First-principles data

* CdSe (P6_3mc), Mg_Cd at the (0001) I2 stacking fault, charge 0: HSE06 on r²SCAN geometries (VASP) (remark: not checked against measurements) segregation energy at the site closest to the fault plane (negative = bound) 0.007 eV, segregation energy at the lowest-energy site near the fault (negative = bound) 0.002 eV
* Ti (P6_3/mmc), Ni_Ti at the (0001) I2 stacking fault: r2SCAN (remark: not checked against measurements; this method probably overstates the magnetism) segregation energy at the site closest to the fault plane (negative = bound) -0.094 eV, segregation energy at the lowest-energy site near the fault (negative = bound) -0.185 eV
* GaN (F-43m), arsenic replacing gallium at the intrinsic stacking fault on the (111) plane, charge 0: PBEsol on r²SCAN geometries (remark: not checked against measurements; a lower structure may be missing) ΔE_seg at the r2SCAN-preferred site near the fault (not the lowest-energy site in the present method), negative if bound -0.049 eV
* one Ag atom replacing one Al atom 2.9 Å under the Al-terminated (100) face of NiAl: BEEF-vdW on rescaled rev-vdW-DF2 geometries (remark: the same calculation in rev-vdW-DF2 missed its lab check on pure metals) E_seg (vs. equivalent site 5.7 Å deep, negative when this site is preferred) -0.41 eV
* Nb (Im-3m), N in an interstitial site at the coherent twin boundary with (112) twin plane, after sliding sideways from the ideal structure: PBEsol on r²SCAN geometries (remark: not checked against measurements; may be too low, as whole planes slid; may not be converged with the cell's size) minimum segregation energy over the fault sites (E_seg < 0 when bound) 0.093 eV
* Ag (Fm-3m), Au solute atom at an Ag lattice site, coherent TB on (111),: PBEsol on rescaled r²SCAN geometries (VASP) (remark: not checked against measurements) segregation energy at the site closest to the fault plane (negative = bound) 0.004 eV, segregation energy at the lowest-energy site near the fault (negative = bound) 0.001 eV
* Si (Fd-3m), V substituting for Si at an extrinsic stacking fault (ESF) on (111), charge +1: PBEsol on r²SCAN geometries (remark: not checked against measurements; the charge may not stay on the guest; the cell has no gap, so the charge may not stay on the guest) segregation energy at the site closest to the fault plane (negative = bound) 0.050 eV, segregation energy at the lowest-energy site near the fault (negative = bound) 0.025 eV